Calculated properties

- Cs1 Na2 P1 in Pmmn: PET-OMat-S (machine-learned potential) heat of formation -0.29 eV atom⁻¹
- C20H18F2N2O4 in P-1, at a pressure of 1 GPa: MS-B86bl computed E_g (direct) 1.415 eV